Simulation summary

| formula | case | functional | remark | isotropic ¹¹⁹Sn hyperfine coupling a [MHz] | axial ¹¹⁹Sn hyperfine coupling b (A∥ = a + 2b) [MHz] |
|---|---|---|---|---|---|
| rutile SnO$_{2}$ | iron dopant on a tin site (Fe$_\text{Sn}$), charge 0, spin 2, about D2h symmetry, nucleus: Sn with 6 O at 2.05 to 2.12 Å, 3.7 Å from the atom with the most spin, mean of 4 alike | PBEsol on HSE06 geometries | the isotropic part lacks core polarization | -10.2 | -0.95 |